DFT (PBEsol) predicts that zinc-blende SiGe has a relative energy E<sub>rel</sub> (reference: Pm structure) of 3.07 meV atom⁻¹. DFT (PBEsol) predicts that Zr<sub>2</sub>N<sub>2</sub>O (C2/m) has a relative energy E<sub>rel</sub> (reference: Pm structure) of -28.83 meV atom⁻¹. PET-OMat-S (machine-learned potential) gives HgZnTe2 (R3m) a relative energy E<sub>rel</sub> (reference: Pm structure) of -166.2 meV atom⁻¹. AM05 gives 2H-SiC (P63mc) a relative energy E<sub>rel</sub> (reference: Pm structure) of -789.9 meV atom⁻¹.